When F-43m AlAs(110) on F-43m GaP(110) is calculated with r2SCAN+rVV10, the valence offset (film less substrate) is 0.04 eV. When the orthorhombic Zn2SnO4(001) [spinel (100)]/tetragonal GeO2(110) interface is calculated with r2SCAN+rVV10 with HSE06 band edges, the valence offset (film less substrate) is 0.85 eV and the conduction offset (film less substrate) is -0.09 eV. When the rhombohedral Th3N4(0001)/tetragonal ThOS(001) interface is calculated with r2SCAN+rVV10 with HSE06 band edges, the valence offset (film less substrate) is 1.39 eV and the conduction offset (film less substrate) is 1.78 eV. We ran r2SCAN+rVV10 with HSE06 band edges on the orthorhombic BaMgF4(010)/tetragonal BaSrTi2O6(100) [perovskite (110)] interface and found that its valence offset (film less substrate) is -3.47 eV and its conduction offset (film less substrate) is 2.69 eV.